| formula | space group | system | theory | result |
|---|---|---|---|---|
| ZrTi4TaN8 | Amm2 | - | r²SCAN | shear modulus G 172 GPa; Young modulus 426 GPa |
| GaZn3Sr4(0 0 1) surface | No. 25 | - | r²SCAN | γ_surf 0.39 J/m^2 |
| Al2La5 | No. 15 | - | r²SCAN | incompressibility 38 GPa |
| In2Mg3Se6 | No. 146 | - | r2SCAN+rVV10 | shear modulus G 15 GPa; Young modulus 40 GPa |
| MgCdZn2S4 | I-42m | - | r2SCAN+rVV10 | formation energy from the elements -1.08 eV per atom |
| Ag2CdGeS4 | Pmn21 | (110) surface | r2SCAN+rVV10 | γ_surf 0.40 J/m^2 |
| MgGeTeO6 | No. 102 | - | HSEsol | calculated smallest direct band-gap energy Eg,dir 3.38 eV; mass density 5.90 g/cm³; signed distance to the hull of all other phases (positive above) 5 meV/atom |
| VZn2N3 | No. 36 | - | r²SCAN | V/N 11.5 Å^3/atom |
| Ag2CeSi2 | No. 139 | - | r²SCAN | formation energy from the elements -0.45 eV per atom |
| Ti4N | No. 10 | - | r²SCAN | elongation of the Wulff shape 1.02; flatness of the Wulff polyhedron 1.07; dominant facet family's share of the equilibrium crystal shape (ECS) area 26 %; Wulff-shape surface energy Σγ_hkl A_hkl/ΣA_hkl 2.257 J/m^2; formation energy ΔEf for a 5 nm crystallite -0.586 eV per atom; sphericity of the Wulff shape 0.94 |
| GaCo5Mn4 | No. 12 | - | r²SCAN | V/N 11.4 Å^3/atom |
| Cu2KAsS3 | No. 2 | - | r²SCAN | V/N 20.6 Å^3/atom |